Simulation summary

B3LYP-D4/C-PCM run on the third intermediate in the aqueous cleavage of the Si-N bond of SiF3-N(SiH3)2 (a cluster model of silicon nitride) by F⁻, 1 further explicit water, etchant at 1 mol/L, associative path; at this point: adduct finished: length of the Si–N bond to the leaving group = 2.098 Å, new-bond length d(Si–O) = 1.724 Å, ∠(new bond, bond to LG) = 88 deg